At the PBEsol+SOC level, the (001) surface of MoCo8 in I4/mmm (3.5 Å film) (remark: doubtful) shows a net moment of 1.2 μB/atom.
According to hybrid DFT (HSE06), ScLu2Mg3N3O3 in #12 has a mean distance from Sc to its 6 nearest neighbours of 2.221 Å and a mean distance from Lu to its 6 nearest neighbours of 2.272 Å.
At the PBEsol+SOC level, substitutional Fe on the B site in c-BN (1 in 27) (remark: doubtful: the moment doesn't fit the electron count, so bands are partly filled on this k-mesh) shows a net spin moment of the cell of 4.854 μB, a largest spin moment on one atom of 3.517 μB and a largest orbital moment on one atom, in size of 0.026 μB.
According to HSEsol, a (11-20) film of ScCuO2 (about 10 Å thick) has an electron affinity of 1.4 eV.